Simulation summary

According to HISS, near-interface oxygen vacancy in a-La2O3/a-HfO2 (1.3 Å into the amorphous HfO2 from interface 1, at a site bonded to 3 Hf + 1 La) (remark: one site in one model; a metastable level in HSE06; a nearby site is lower; a lower state of another sort isn't counted; includes a wider rearrangement of the stack; the same calculation in HSE06 missed its lab check) has an ε(+1/0) − E_VBM, a-La2O3 of 3.94 eV.
At the r²SCAN level, O_i point defect near the interface of a-La2O3 on a-SiO2 (2.0 Å into the amorphous SiO2 from interface 1, bonded to 1 La + 1 O + 1 Si at charge 0, bonded to 2 Si at charge -2) (remark: one site in one model; a metastable level in HSE06; the defect moves or rebonds away from this site; not converged with the cell's size; its depth differs with its charge; the same calculation in HSE06 missed its lab check) shows an ε(0/-1) − E_VBM, a-La2O3 of 1.03 eV.